Computed values

At the r2SCAN level, ScGa2Al3 (space group P4/mmm) shows a formation energy of -0.3 eV per atom.

At the r2SCAN level, KCoO2 (space group P4/nmm) shows a modulus of rigidity (G) of 23 GPa and an elastic modulus of 62 GPa.

At the r²SCAN+rVV10 level, Ag2GeTeS2 (space group Imm2) shows an average volume per atom of 25 Å³ per atom.

At the HSE06 level, GdSc22AlTe12S24 (space group Pmm2) shows a theoretical Eg of 1.6 eV.

At the r2SCAN level, Fe3Ga2 (space group I4/mmm) shows a formation energy of -0.1 eV per atom.

At the r2SCAN level, the (30-32) surface of YHfTaB6 (space group P-6m2) shows a surface energy of 2.8 J/m2.

According to r2SCAN, KCa2Ta3O10 (space group P21) has a formation energy of -3.2 eV per atom.

According to r2SCAN, a TiMo2B2(221) slab (space group P4/mbm) has a surface energy of 3.3 J/m2.

According to HSE06, ordered Na0.25Li0.75MgSbO4 (space group C2) has a theoretical Eg of 4.0 eV.

According to r²SCAN+rVV10, a NaMgAl6Te10(01-1) slab (space group P1) has a surface energy of 0.3 J/m2.

According to r2SCAN, the (012) surface of Nd3CuO6 (space group P2/m) has a surface energy of 1.2 J/m2.

At the HSE06 level, ScOI (space group Pmmn) shows a formation energy of -2.7 eV per atom.

According to r2SCAN, LiMgSn2Ta3WO16 (space group P1) has a formation energy of -2.6 eV per atom.

According to r2SCAN, Sc3WRe5 (space group Imma) has a theoretical Eg of 0.0 eV.

According to HSE06, PbBi2Te7 (space group P-3m1) (remark: without spin-orbit coupling) has a theoretical Eg of 0.8 eV.

At the r2SCAN level, Ni6Ge3Sb (space group C2) shows a formation energy of -0.3 eV per atom.

At the r2SCAN level, a CaCu5-type YCu5(20-21) slab shows a surface energy of 1.6 J/m2.

According to r2SCAN, RbScF4 (space group Pmmn) has a ρ_calc of 3.46 g/cm3, a decomposition energy (negative if stable) of 23 meV atom⁻¹ and a cohesion energy of 5.24 eV per atom.

At the the study of doping limits (r²SCAN, against HSE06's band edges) level, ScZnPO (space group R-3m) shows a VBM-referenced Fermi energy at the hole-doping limit of -0.29 eV and an E_CBM − E_pin for n-type doping of 0.64 eV.

At the r2SCAN level, Lu2Tc3Ge (space group P63/mmc) shows a modulus of rigidity (G) of 54 GPa and an elastic modulus of 147 GPa.

According to r2SCAN, ReAu3AlSi (space group P4/nmm) has a ρ_calc of 14.86 g/cm3, a decomposition energy (negative if stable) of 9 meV atom⁻¹, a cohesion energy of 4.63 eV per atom and a total DOS at the Fermi energy of 0.21 per eV per atom.

According to r2SCAN, Mg2IrB2 (space group P4/mbm) has an average volume per atom of 12 Å³ per atom.

According to r2SCAN, a Sr10Ca2Ga4Al10O32Te(110) slab (space group I-4) (remark: may be polar) has a surface energy of 1.1 J/m2.

According to r2SCAN, a K2MgSiO4(201) slab (space group Pca21) (remark: may be polar) has a surface energy of 1.2 J/m2.

At the r2SCAN level, a Mg2Ni3Ga(11-23) slab (space group R-3m) (without spin polarization) shows a work function Φ of 4.1 eV.

According to r2SCAN, CaGe (space group P21/c) has an average volume per atom of 25 Å³ per atom.

At the r2SCAN level, ordered Hf0.75Zr0.25Ni (space group Imm2) shows a formation energy of -0.5 eV per atom.

According to PET-OMat, Mn2ThU7N16 (space group Amm2) (temperature: 1200) has a max(αa, αb, αc) − min(αa, αb, αc) for 300–1200 K (MD, universal ML potential) of 5.8 ppm/°C.

According to r²SCAN+rVV10, GaAl2Te3 (space group C2/m) has an average volume per atom of 31 Å³ per atom.

According to PBEsol, Y17Zr20N40 (space group R-3m) has a theoretical Eg of 0.0 eV.

According to r²SCAN+U, Zn2FeAl3O8 (space group R-3m) has a largest local moment of 4.00 Bohr magnetons, a saturation magnetisation μ_0M_s of 0.00 T and a magnetic energy difference ΔE = E_other − EFM (lowest-energy other order) of -14 meV per magnetic atom.

According to r²SCAN+rVV10, Hf2Si2Te3S4 (space group P-1) has an average volume per atom of 28 Å³ per atom.